Ge1 K2 Pb1 S4 Sn1 (space group Cm) by DFT (r2SCAN) (remark: doubtful) -> hole conductivity effective mass (directional harmonic mean) 0.384 m_0